the study of a defect in HSE06 (in r2SCAN+rVV10's lattice) predicts that tantalum incorporated on the bismuth sublattice (Ta_Bi) in BiInS3 (space group P2_1/m) has an EC − ED (HSE06) of 0.20 eV and a HSE06 ionization energy of the deepest defect level, measured from the nearer band edge of 0.47 eV.

r2SCAN predicts that HgRh2S4 (space group Fd-3m) has a ρ of 6.67 g/cm^3, a formation energy ΔEcp relative to the most competing phases of -26 meV atom⁻¹ and a cohesive energy of the solid of 3.85 eV/atom.

r2SCAN gives the (01-12) Ca7Zr8Ge(BO3)16 surface (space group R3) an E_surf of 0.76 J m⁻².

PBEsol gives MgGeAs2 (space group I-42d) a net magnetization of 0.00 μB per atom.

r2SCANh gives CuAu-ordered GaAlAs2 (space group P-4m2) a volume of 22.7 Å3/atom.

r2SCAN+rVV10 predicts that Cu2BeSiTe4 (space group I-4) has a calculated minimum direct band gap of 1.12 eV.

r2SCAN+U gives Cu3Nb2O8 (space group P-1) a net magnetization of 0.00 μB per atom.

PBEsol predicts that rhombohedral perovskite LaCuO3 has a ΔHf of -2.08 eV/atom.